Computed values

The (001) surface of Ta4InTe4Se4 in F-43m (16.5 Å film) was studied in r2SCAN, where its work function φ equals 4.85 eV.

The (11-20) surface of ZrSiC2 in P63mc (6.7 Å film) was studied in PBEsol, where its surface energy per unit area equals 1.52 J/m^2.